First-principles data

Q: What does RPBE//rev-vdW-DF2 give for HCOOH* → CHOH* + O* on Ru(0001) already carrying 4.9 × 10¹⁴ C<sub>2</sub>H<sub>5</sub>/cm² (periodic surface cell of 1.02 square nanometres) (remark: the layer rearranges into a higher form than its reference, and a lower one may exist; an adsorbed state may be short-lived; the layer has a lower arrangement that the search missed; the barrier may be too high, as the path starts above the reactants' lowest state; the search may have missed a lower arrangement of the layer)?
A: The reverse barrier height, E<sub>b</sub>,rev, from products at infinite separation on the surface is 1.32 eV.

Task: estimate the r2SCAN+rVV10//rev-vdW-DF2 result for the SiH<sub>2</sub>I<sub>2</sub>* → SiH<sub>2</sub>I* + I* reaction on CO-precovered (6.2 CO/nm²) RuSi(110) of CsCl type with Ru/Si termination (periodic surface cell of 0.97 square nanometres) (remark: the same calculation in rev-vdW-DF2 missed its lab check on clean surfaces' barriers; the saddle has no imaginary mode on a rigid slab).
Answer: reverse barrier height, E<sub>b</sub>,rev, from products at infinite separation on the surface 2.38 eV and E<sub>TS</sub> − E(gas-phase reactant) -0.05 eV

Task: estimate the rev-vdW-DF2 result for the reaction Ni(Cp)* → Ni(cyclo[CCHCHCHCH])* + H* on Al/Ni-terminated NiAl(110) precovered with 3.2 I per nm² (periodic surface cell of 0.94 square nanometres) (remark: this method missed its lab check on clean surfaces' barriers; an adsorbate's ring lies on the surface, and has nearly left its metal; the barrier may be too high, as the path starts above the reactants' lowest state).
Answer: reverse barrier height, E<sub>b</sub>,rev, from products at infinite separation on the surface 1.05 eV

Q: What does optB88-vdW//rev-vdW-DF2 give for the reaction CO* → C* + O* on Mo(110) precovered with 8.9 Cl per nm² (1.12 nm² cell) (remark: the same calculation in rev-vdW-DF2 missed its lab check on clean surfaces' barriers; the surface itself rearranges; the layer rearranges into a higher form than its reference, and a lower one may exist; the barrier may be too high, as the path starts above the reactants' lowest state)?
A: The reverse barrier height, E<sub>b</sub>,rev, from products at infinite separation on the surface is 2.87 eV.

Task: estimate the rev-vdW-DF2 result for the reaction HCHO* → HCO* + H* on Ir(111) precovered with 7.8 Cl per nm² (1.03 nm² cell) (remark: this method missed its lab check on clean surfaces' barriers; the layer rearranges into a higher form than its reference, and a lower one may exist; the search may have missed a lower arrangement of the layer).
Answer: reverse barrier height, E<sub>b</sub>,rev, from products at infinite separation on the surface 0.61 eV

Task: estimate the r2SCAN+rVV10//rev-vdW-DF2 result for CH<sub>4</sub>* → CH<sub>3</sub>* + H* on Co/Si-terminated CoSi(100) with 6.8 CH<sub>3</sub>/nm² preadsorbed (periodic surface cell of 1.17 square nanometres) (remark: the same calculation in rev-vdW-DF2 missed its lab check on clean surfaces' barriers; the layer rearranges into a higher form than its reference, and a lower one may exist; the slab's lower magnetic state isn't used).
Answer: reverse barrier height, E<sub>b</sub>,rev, from products at infinite separation on the surface 0.18 eV

Task: estimate the rev-vdW-DF2 result for H loss from SiH<sub>2</sub>Cl<sub>2</sub>* to give SiHCl<sub>2</sub>* and H* on the Si-terminated (110) facet of Mo<sub>3</sub>Si already carrying 14.8 F adatoms per nm² (periodic surface cell of 1.35 square nanometres) (remark: this method missed its lab check on clean surfaces' barriers; the surface itself rearranges; the layer rearranges into a higher form than its reference, and a lower one may exist; the layer rearranges into a lower form than its reference; the layer has a lower arrangement that the search missed; counts from the reactant's rearranged layer; may include a further rebuilding of the surface).
Answer: reverse barrier height, E<sub>b</sub>,rev, from products at infinite separation on the surface 1.58 eV

Task: estimate the rev-vdW-DF2 result for SiH<sub>3</sub>CH<sub>3</sub>* dissociation to CH<sub>3</sub>* and SiH<sub>3</sub>* on the Si-terminated NbSi<sub>2</sub>(10-12) surface at a precoverage of 16.9 Nb nm⁻² (periodic surface cell of 1.53 square nanometres) (remark: this method missed its lab check on clean surfaces' barriers; the surface itself rearranges; the layer rearranges into a lower form than its reference; an adsorbed state may be short-lived; the layer is metastable; only an estimate, as no saddle converged).
Answer: reverse barrier height, E<sub>b</sub>,rev, from products at infinite separation on the surface 0.87 eV

Task: estimate the RPBE//rev-vdW-DF2 result for the reaction SiH4* + Cl* → SiH3* + HCl* on Si-terminated TaSi2(10-12) precovered with 9.2 Cl per nm² (1.53 nm² cell) (remark: the surface itself rearranges; the layer rearranges into a higher form than its reference, and a lower one may exist; the layer has a lower arrangement that the search missed; the barrier may be too high, as the path starts above the reactants' lowest state; may include a further rebuilding of the surface; the layer is metastable; only an estimate, as no saddle converged).
Answer: reverse barrier height, E<sub>b</sub>,rev, from products at infinite separation on the surface 3.04 eV

Q: What does r2SCAN+rVV10//rev-vdW-DF2 give for the reaction Rh(CO)2* → Rh(CO)* + CO* on Al/Rh-terminated RhAl(110) precovered with 11.9 Al per nm² (1.01 nm² cell) (remark: the same calculation in rev-vdW-DF2 missed its lab check on clean surfaces' barriers; the surface itself rearranges; the barrier may be too high, as the path starts above the reactants' lowest state)?
A: The reverse barrier height, E<sub>b</sub>,rev, from products at infinite separation on the surface is 1.21 eV.

Task: estimate the r2SCAN+rVV10//rev-vdW-DF2 result for the reaction CH3CH2I* → CH2CH2I* + H* on Rh(111) precovered with 3.0 PF3 per nm² (1.01 nm² cell) (remark: the same calculation in rev-vdW-DF2 missed its lab check on clean surfaces' barriers; an adsorbed state may be short-lived; the slab's lower magnetic state isn't used; further bonds break past the saddle).
Answer: reverse barrier height, E<sub>b</sub>,rev, from products at infinite separation on the surface 0.61 eV

Task: estimate the RPBE//rev-vdW-DF2 result for the reaction Si3H8* → SiH3SiH2* + SiH3* on Si-terminated IrSi(011) (axes b < a < c) precovered with 8.9 Cl per nm² (1.57 nm² cell) (remark: only an estimate, as no saddle converged).
Answer: reverse barrier height, E<sub>b</sub>,rev, from products at infinite separation on the surface 3.30 eV and E<sub>TS</sub> − E(gas-phase reactant) 3.08 eV

Q: What does RPBE//rev-vdW-DF2 give for the reaction SiH3CH3* → SiH2CH3* + H* on Si-terminated MnP-type RhSi(011) (axes b < a < c) precovered with 4.4 CH2CHCH2 per nm² (periodic surface cell of 1.58 square nanometres) (remark: the barrier may be too high, as the path starts above the reactants' lowest state; the saddle is mainly another motion than the bond's breaking)?
A: The reverse barrier height, E<sub>b</sub>,rev, from products at infinite separation on the surface is 1.50 eV and the E<sub>TS</sub> − E(gas-phase reactant) is 2.14 eV.

Task: estimate the RPBE//rev-vdW-DF2 result for the reaction SiH3Cl* → SiH2Cl* + H* on Ni/Si-terminated NiSi(111) precovered with 1.7 CH2CHCH2 per nm² (1.16 nm² cell) (remark: the barrier may be too low, as DFT didn't follow the whole path).
Answer: reverse barrier height, E<sub>b</sub>,rev, from products at infinite separation on the surface 1.25 eV and E<sub>TS</sub> − E(gas-phase reactant) 0.26 eV

Q: What does rev-vdW-DF2 give for the reaction Pt(PF3)* → Pt* + PF3* on Si-terminated PtSi(011) (axes b < a < c) precovered with 10.1 Si per nm² (1.58 nm² cell) (remark: this method missed its lab check on clean surfaces' barriers; the surface itself rearranges; the saddle has no imaginary mode on a rigid slab)?
A: The reverse barrier height, E<sub>b</sub>,rev, from products at infinite separation on the surface is 0.61 eV.

Task: estimate the r2SCAN+rVV10//rev-vdW-DF2 result for the reaction H2* + Cl* → HCl* + H* on Ni-terminated δ-Ni2Si(100) (axes b < a < c) precovered with 5.7 Cl per nm² (periodic surface cell of 1.05 square nanometres) (remark: the same calculation in rev-vdW-DF2 missed its lab check on clean surfaces' barriers; an adsorbed state may be short-lived).
Answer: reverse barrier height, E<sub>b</sub>,rev, from products at infinite separation on the surface 0.64 eV